Simulation summary

## a Si dangling bond (backed by two Si and one Ge) near the interface of nitrided SiO2 on Si0.75Ge0.25(110) strained to Si, 0.6 Å into the Si0.75Ge0.25 from interface 1, total charge 0, reaction: Si• + H2 → Si-H + H
r2SCAN+rVV10 results
remark: one path at one site in one model; the same calculation in HSE06 missed its lab check
reaction energy from separated reactants to separated products: 1.21 eV

## dangling bond of N3≡Si• type near the GaN(1-100)/Si3N4 interface, 4.5 Å into the amorphous Si3N4 from interface 1, total charge 0, reaction: Si• + H2 → Si-H + H
r2SCAN meta-GGA results
remark: one path at one site in one model; not checked against measurements
reaction energy from separated reactants to separated products: 0.82 eV